First-principles data

r2SCAN + SOC gives Ca2CoNi2 (Immm) a magnetic anisotropy energy density of 0.020 MJ/m³ and an anisotropy energy E_ani of 0.012 meV per magnetic atom.